{"compound": "reaction Rh(EtCp)(cod)* → Rh(cyclo[CH2CH2CHCHCH2CHCHCH])(EtCp)* + H* on Rh(111) precovered with 7.6 O per nm²", "system": "1.57 nm² cell, cod: 1,5-cyclooctadiene", "method": "rev-vdW-DF2", "remark": "the layer has a lower arrangement that the search missed; the layer rearranges into a higher form than its reference, and a lower one may exist; the search may have missed a lower arrangement of the layer", "length of the breaking C-H bond in the transition state [angstrom]": 1.55, "ν‡ (magnitude of the imaginary frequency, fixed slab) [1/cm]": 841, "transition-state net Bader charge of the adsorbate [e]": 0.50, "zero-point energy contribution to the forward activation barrier [eV]": -0.22}